Simulation summary

CoPt2Al4 [R-3m], (10-11) surface, 10.7 Å film; vdW-DF3-opt1; theoretical band gap: 0.00 eV
Sc2Se [P-3m1], neutral Se-site vacancy (V(Se)), 27-atom cell; r²SCAN; electronic density of states near the Fermi level (within about 0.4 eV): 1.145 states/eV per atom
ZrGa2-type TiAl2; rMS-RPBEl; electronic density of states near the Fermi level (within about 0.4 eV): 0.464 states/eV per atom
β-Cr2N [P-31m]; vdW-DF-cx; electronic density of states near the Fermi level (within about 0.4 eV): 1.051 states/eV per atom
VMnRuCo [F-43m], (110) surface plane, 8.2 Å film; r²SCAN (remark: doubtful); magnetic moment per atom: 1.07 μ_B/atom
Ca3Ag2Ge4 [C2/m]; MACE-MPA-0 (machine-learned potential); formation enthalpy: -0.48 eV atom⁻¹
RbLaS2 [R-3m], (11-20) surface plane, 6.4 Å film; HSE; theoretical lowest direct band-gap energy E_dir: 2.837 eV
β-As2Te3 [R-3m], Bi substituting for As, 1 in 14; r2SCAN+D3(BJ); a-axis length: 4.080 Å; cell length c: 30.01 Å; ⟨dNN⟩ (dopant site, 6-fold coordination): 3.100 Å; change in cell volume per atom: 2.537 %
Ta2RuAl3 [P63/mmc], neutral Ta-on-Ru antisite (Ta(Ru)), 36-atom cell, from the pure elements; GGA-PBEsol; energy of formation: 2.12 eV
Mg2ZrO4 [C2/m]; GGA-PBEsol (remark: without LO-TO splitting); maximum zone-center phonon frequency (no LO-TO splitting): 706 cm-1
theta-MnN [I4/mmm]; LDA; electronic density of states near the Fermi level (within about 0.4 eV): 0.607 states/eV per atom; max. atomic spin moment ms: 2.927 μB [measured: MnN (θ, tetragonally distorted rocksalt, I4/mmm): ordered moment = 3.3 μB (for Mn, 298 K, neutron powder diffraction)]
Hf2NbGa, (110) film, about 7 Å thick, with Al for the outermost Ga; r²SCAN; electronic density of states near the Fermi level (within about 0.2 eV): 1.030 states/eV per atom
Ti5Nb5Si6 [Cm], neutral Si vacancy (site 2 of 4), 48-atom cell, from the pure elements; GGA-PBEsol; energy of formation: 3.83 eV
Ca5MnP4 [Cm], (010) surface plane, 8.1 Å film; r2SCAN+rVV10 (remark: not the ground state); max. atomic spin moment ms: 4.054 μB
Si2N2O [Cmc21], Ir on the Si site (Ir(Si)), 1 in 24; GGA-PBEsol (remark: doubtful: the cell isn't fully relaxed); total magnetic moment per cell: 1 μB; max. atomic spin moment ms: 0.395 μB
Zr2Ti2C3 [C2/m]; r²SCAN; formation enthalpy: -0.98 eV atom⁻¹
V2Sn [I4/mmm], (100) surface plane, 6.5 Å film; LDA (remark: doubtful: it includes the strain energy of another functional's geometry); E_surf: 2.25 J m-2
ZrVS4 [Pc]; SevenNet-l3i5 (machine-learned potential) (remark: doubtful: it relaxed to a cell whose proportions differ from the given one's by over 8%); B0: 66 GPa
Mg2VBr6 [C2/m], 2D sheet, 1 layer; LDA; magnetic moment per atom: 0.33 μ_B/atom
Ti4VN4 [I4/m], Mo on the vanadium site (Mo(V)), 1 in 4; r²SCAN; electronic density of states near the Fermi level (within about 0.4 eV): 0.404 states/eV per atom
AcScTeO6 [P312], (11-20) surface plane, 5.4 Å film; GGA-PBEsol; ionization potential (IP): 6.63 eV
Ga6AlAs5Sb2 [I-4m2], neutral As-on-Sb antisite (As(Sb)), 28-atom cell, from the pure elements; r²SCAN; energy of formation: -0.70 eV
Sc4Ga2O [I4/mmm]; GGA-PBEsol; formation enthalpy: -1.28 eV atom⁻¹
C40 CrSi2 [P6222], Te substituting for Si, 1 in 18; r²SCAN; substitutional energy: 4.83 eV